DFT results

crystal  case  functional  remark  result
a-Al2O3 with OH coverage of 7.2 nm⁻²  Al atom (bonded to 2 C and Cl, and to O of the surface) of intact adsorbed AlMe2Cl, surface concentration Γ = 0.90 nm⁻²  r²SCAN ΔSCF on r²SCAN+rVV10 geometries  not checked against measurements; one small patch, and a learned potential made the glass; the surface is metastable, as it has a lower form; a bond of the surface opens  Al 2p3/2 CLS (reference: Al bonded to 2 C and Cl in AlMe2Cl gas) -1.99 eV; initial-state part of the Al 2p3/2 shift (relative to Al bonded to 2 C and Cl in gaseous AlMe2Cl) -1.05 eV; final-state (screening) part of the Al 2p3/2 shift (relative to Al bonded to 2 C and Cl in gaseous AlMe2Cl) -0.94 eV
clean NiAl(110)  surface Al atom (bonded to 6 Ni and 4 Al, and to N and Si of the adsorbate; level with the adsorbate-free surface's top heavy atom) beside reacted trisilylamine (split into H7NSi3 (on Al and Ni) and 2 × H (on Ni)), surface concentration Γ = 1.08 nm⁻²  r²SCAN ΔSCF on r²SCAN+rVV10 geometries  its lab check passed, but had no case like this; other products may be lower  Al 2p3/2 core-level shift with respect to the substrate line 0.63 eV; initial-state part of BE(Al 2p3/2) − BE(substrate Al 2p3/2) 0.63 eV; ΔBE_final(Al 2p3/2) vs. substrate peak 0.00 eV
bare RuAl(110)  surface Al atom (bonded to 6 Ru and 3 Al, and to Cl of the adsorbate; level with the adsorbate-free surface's top heavy atom; one of 2 alike) beside reacted GeCl4 (split into ClGe (on Ru) and 3 × Cl (on Al and Ru)), coverage 1.00 per nm²  RPBE ΔSCF on r²SCAN+rVV10 geometries  its lab check passed, but had no case like this; other products may be lower  Al 2p3/2 core-level shift with respect to the substrate line 0.68 eV
AlN(10-10), with one NH2 on each top Al and one H on each top N  surface Al atom (bonded to 4 N; 1.7 Å below the surface's top heavy atom; one of 6 alike)  PBEsol ΔSCF on r²SCAN+rVV10 geometries  its lab check passed, but had no case like this  Al 2p3/2 core-level shift with respect to the substrate line 0.04 eV
α-cristobalite SiO2(101) with 4.9 Q³ silanols/nm²  Al atom (bonded to 3 O, and to O of the surface) of intact adsorbed Al(OMe)3, surface concentration Γ = 0.61 nm⁻²  r²SCAN ΔSCF on r²SCAN+rVV10 geometries  not checked against measurements  core-level Al 2p3/2 binding-energy shift (relative to Al bonded to 3 O in gaseous Al(OMe)3) -0.58 eV; initial-state part of the Al 2p3/2 shift (relative to Al bonded to 3 O in gaseous Al(OMe)3) 0.14 eV; final-state (screening) part of the Al 2p3/2 shift (relative to Al bonded to 3 O in gaseous Al(OMe)3) -0.72 eV